Calculated properties

Crystal; Space group; Case; Theory; Remark; E_f [eV]
VCr5; No. 65; neutral chromium vacancy (Vac_Cr) (next to 4 Cr and 4 V), 24-atom supercell, V-rich conditions; HSE06 hybrid DFT; doubtful: it includes the strain energy of another functional's geometry; 3.5